Compound  Case  Theory  Remark  Result
gaseous Mn(CO)2(NH3)  name: amminedicarbonylmanganese  ωB97M-V//ωB97X-D3(BJ)  not checked against measurements; spin-contaminated  adiabatic ionisation potential (AIP) 5.30 eV
wurtzite AlN  C-for-Al substitution (C(Al)), N↑ − N↓ equivalent to 1 μB at q = 0 and 0 μB at q = -1  DD-r2SCAN  -  mass-weighted structural difference ΔQ = (Σ m_i ΔR_i²)^½ between charge states 0 and -1 1.90 amu^½ Å; ΔR_max between charge states 0 and -1 0.36 Å
gaseous Nb(NtBu)(NEt2)  name: (tert-butylimido)(diethylamido)niobium  binary-encounter-Bethe (BEB) theory on G0W0 levels//ωB97X-D3(BJ)  not checked against measurements; a ground state's spin is unsure  electron-impact TICS at 8 eV 0.587 Å²; electron-impact TICS at 10 eV 2.00 Å²; electron-impact TICS at 12 eV 3.67 Å²; electron-impact TICS at 15 eV 7.75 Å²; electron-impact TICS at 20 eV 15.7 Å²; electron-impact TICS at 30 eV 26.5 Å²
vacant O site in amorphous In–Ga oxide (In:Ga = 3:1)  Fermi level at the conduction band edge, relative to ½O2  DFT (r2SCAN)  a learned potential made the glass; not checked against measurements  sample-to-sample standard deviation of the sum of the lowest formation energy and the long-range migration barrier, charge state +2 0.17 eV